First-principles data

Compound; Symmetry; Case; Functional; Migration barrier for Cu by vacancies in all three directions [eV]
Chevrel-phase CuMo₃S₄; No. 2; ion: Cu, by: vacancy, directions: 3; r²SCAN (on a learned potential's structures, which DFT didn't relax again where its forces were small, with any size correction from that potential's own relaxations); 0.45
CuTaRe₂S₄; No. 2; ion: Cu, by: vacancy, directions: 3; r²SCAN (on a learned potential's structures, which DFT didn't relax again where its forces were small, with any size correction from that potential's own relaxations); 0.55